Calculated properties

Ba2HgBiSb (P21/m, monoclinic)
functional: PBEsol
isotropic aggregate VS: 1.398 km/s
Debye temperature (elastic): 139.2 K

ordered AlP0.6As0.4 (I-4m2, tetragonal)
functional: r2SCAN
isotropic aggregate VS: 4.104 km/s
Debye temperature (elastic): 489.0 K

CaMg3Si2 (Pn-3m, cubic)
functional: PBEsol
isotropic aggregate VS: 4.024 km/s
Debye temperature (elastic): 463.4 K

VWRhAg (Pmmm, orthorhombic)
functional: HSE12
isotropic aggregate VS: 2.898 km/s
Debye temperature (elastic): 395.8 K

W3Ta2Mo7 (Immm)
functional: PET-OMAD-S (machine-learned potential)
isotropic aggregate VS: 2.636 km/s
Debye temperature (elastic): 351.3 K

Sr2IrCd (Cm)
functional: r2SCAN
isotropic aggregate VS: 1.184 km/s
Debye temperature (elastic): 120.3 K

CsKScBiSe4 (P2/m, monoclinic)
functional: PBEsol
isotropic aggregate VS: 2.066 km/s
Debye temperature (elastic): 222.0 K

ordered Bi2AsSe1.5S0.5 (Cm, monoclinic)
functional: SevenNet-l3i5 (machine-learned potential)
isotropic aggregate VS: 1.106 km/s
Debye temperature (elastic): 119.4 K

ordered MgSe0.125S0.125Te0.75 (Pm, monoclinic)
functional: PET-OMat-S (machine-learned potential)
isotropic aggregate VS: 1.957 km/s
Debye temperature (elastic): 206.3 K

scandium arsenate (Cmmm, orthorhombic)
functional: PBEsol
isotropic aggregate VS: 4.702 km/s
Debye temperature (elastic): 710.0 K

LiHg2TlSe3S (Cm, monoclinic)
functional: PET-MAD-S 1.6 (machine-learned potential)
isotropic aggregate VS: 1.435 km/s
Debye temperature (elastic): 158.7 K

NbRu2 (Immm, orthorhombic)
functional: r2SCAN
isotropic aggregate VS: 2.718 km/s
Debye temperature (elastic): 368.9 K